[r2SCAN+U shifted to the HSE06 gap] Li4MnTiO6 (space group No. 5): long-wavelength refractive index = 2.12, optical dielectric constant = 4.48, refractive index at a wavelength of 589 nm = 2.19, static electronic birefringence = 0.132, Δn(589 nm) = 0.154, Abbe's number = 21
[r2SCAN+U] NiNb3(PO4)6 (space group No. 1): main component V_zz of the EFG tensor at Ni = -10.9 ×10²¹ V/m², EFG asymmetry parameter η at the Ni site = 0.19, size of the Ni NMR quadrupolar coupling C_Q = 42.6 MHz, highest NQR transition frequency for Ni = 21.4 MHz